{"formula": "Be3Zn3S5Se", "sg": "P3m1", "case": "+2% biaxial strain in the (0001) plane, other dimensions held", "xc": "B1WC", "calculated bandgap [eV]": 3.27}